Calculated properties

We ran PBEsol on a neutral vacant vanadium site (Va$_{V}$) (next to 2 Ti) in tetragonal TiV$_{5}$Sn$_{2}$ (P$\bar{4}$m2) (32 atoms per supercell, pure elements as reference) and found that its defect formation energy is 1.22 eV.
When tetragonal TiCu$_{2}$Sb (P4/mmm) is calculated with PBEsol, the near-Fermi-level density of states (DOS, window half-width ≈ 0.4 eV) is 0.480 states/eV per atom.
We ran LDA on the (100) surface of Mo2CoNi (I4/mmm) (3.7 Å film) (remark: doubtful: it includes the strain energy of another functional's geometry) and found that its surface energy σ is 2.87 J m⁻².
We ran r2SCAN+D3(BJ) on Zn substituting for Nb in 1T-NbS2 (P-3m1) (1 in 9) and found that its substitution energy E$_{sub}$ is 2.62 eV.
We ran vdW-DF2 on monoclinic ordered Hf$_{0.5}$Zr$_{0.5}$CoZn (Pm) (remark: doubtful: it includes the strain energy of another functional's geometry) and found that its E$_{mix}$ (ref. ZrCoZn and HfCoZn, both Cmcm) is 0.453 meV/atom.
We ran WC on triclinic ordered Hf$_{0.5}$Zr$_{0.5}$Si$_{2}$ (P$\bar{1}$) (remark: doubtful: it includes the strain energy of another functional's geometry) and found that its E$_{mix}$ (ref. HfSi$_{2}$ and ZrSi$_{2}$, both Cmcm) is -0.858 meV/atom.
We ran PET-OMat-S (machine-learned potential) on monoclinic Ba$_{5}$CaSi$_{12}$ (Cm) (short dopant–dopant distance) (remark: doubtful: the result may have an error that comes from the set-up or the analysis) and found that its pair interaction energy E$_{int}$ (negative values indicate attraction) is -0.081 eV.
When tetragonal BaAg$_{2}$BSe$_{4}$ (I$\bar{4}$2m) is calculated with PBEsol, the near-Fermi-level density of states (DOS, window half-width ≈ 0.2 eV) is 0.395 states/eV per atom.
When orthorhombic Ti$_{2}$V$_{10}$Cr$_{3}$Mo (Pmmm) is calculated with PBEsol, the near-Fermi-level density of states (DOS, window half-width ≈ 0.4 eV) is 1.432 states/eV per atom, the shear modulus (VRH average) is 39.40 GPa, the Young's modulus (Voigt–Reuss–Hill average) is 111.0 GPa, the highest zone-center phonon frequency of the computed cell is 300.8 1/cm, the E$_{mix}$ (ref. TiV$_{5}$Mo$_{2}$ and TiV$_{5}$Cr$_{2}$, both I4/mmm) is 2.040 meV/atom and the Poisson's ratio (Hill) is 0.408.
We ran LDA on As substituting for Sb (site 2 of 4) in In2Al3PSb4 (Imm2) (1 in 20) and found that its calculated largest E$_{g}$ near the Fermi energy is 0.226 eV and its calculated electronic gap between occupied and empty levels is 0.226 eV.
We ran r²SCAN on a neutral vacant Pt site (Va$_{Pt}$) in rhombohedral PtPd$_{4}$Se$_{8}$ (R$\bar{3}$m) (52 atoms per supercell, pure elements as reference) (remark: doubtful) and found that its defect formation energy is 0.05 eV.
We ran BLYP on monoclinic ordered YPTe$_{0.75}$Se$_{0.25}$ (Cm) (remark: doubtful: it includes the strain energy of another functional's geometry) and found that its formation enthalpy is -1.10 eV per atom.